Q: What does optB86b-vdW give for a bilayer of boron phosphide on WSSe (Se-W-S from the bottom) in AbA Cb stacking (sites lettered from the bottom, anions in capitals, strained to a common lattice) (remark: not checked against measurements; sensitive to the choice of valence shells)?
A: The energy difference from the AbA Ba stacking is -27.47 meV per unit cell and the van der Waals gap (distance between facing atomic planes) is 3.277 Å.